AgEuFSe in #129, uniaxial strain ∥ [110]: +3%, transverse dimensions constant
functional: r²SCAN
magnetization M: 1.75 μB per atom

CrF₆W in #148
functional: HISS
magnetization M: 0.00 μB per atom

AlMn₃V₂ in #65
functional: r2SCAN+rVV10
remark: doubtful
magnetization M: 0.67 μB per atom

Cs2V2Br5Cl in Amm2
functional: LDA
remark: not the ground state
magnetization M: 0.60 μB per atom